Simulation summary

Q: What does DD-PBE0 on HSE06 geometries give for the H interstitial paired with an O-site vacancy in baddeleyite (zirconium dioxide) (charge -2, spin 1/2, on the O site with 4 Zr at a mean 2.21 Å, about C1 symmetry, nucleus: Zr with 1 H at 2.07 Å and 6 O at 2.07 to 2.31 Å, 3.27 Å from the atom with the most spin) (remark: hardly checked against measurements for such a metal; the orbital term is left out, and may be large; the isotropic part lacks core polarization)?
A: The axial hyperfine parameter b of ⁹¹Zr (defined by A∥ = a + 2b) is 4.30 MHz.

Q: What does DFT-HSE06 give for C at the O position in ordered Hf<sub>0.5</sub>Zr<sub>0.5</sub>O<sub>2</sub> (space group #7) (polar orthorhombic phase, Hf and Zr in alternate (001) planes, charge +3, spin 1/2, on the O site with 2 Hf and 2 Zr at a mean 2.19 Å, about C1 symmetry, nucleus: Zr with 6 O at 2.06 to 2.19 Å and 1 C at 2.32 Å, 2.32 Å from the atom with the most spin) (remark: the isotropic part lacks core polarization)?
A: The axial hyperfine parameter b of ⁹¹Zr (defined by A∥ = a + 2b) is -5.83 MHz.

Q: What does PBEsol on HSE06 geometries give for a Zr-site vacancy in zirconium orthosilicate (ZrSiO<sub>4</sub>) (space group #141) (charge +1, spin 1/2, about C1 symmetry, nucleus: Zr with 8 O at 2.09 to 2.30 Å, 4.21 Å from the atom with the most spin) (remark: the state is in doubt; the isotropic part lacks core polarization)?
A: The axial hyperfine parameter b of ⁹¹Zr (defined by A∥ = a + 2b) is -0.19 MHz.

Task: estimate the r2SCAN on HSE06 geometries result for an O-site vacancy paired with Zr at the Si position in alpha-quartz silicon dioxide (space group #154) (charge -1, spin 1/2, about C1 symmetry, nucleus: Zr with 3 O at 1.98 to 2.01 Å, part of the defect and with the most spin) (remark: hardly checked against measurements for such a metal; the orbital term is left out, and may be large; the isotropic part lacks core polarization; in a test radical the isotropic part was over 25% off the all-electron value).
Answer: axial hyperfine parameter b of ⁹¹Zr (defined by A∥ = a + 2b) 19.7 MHz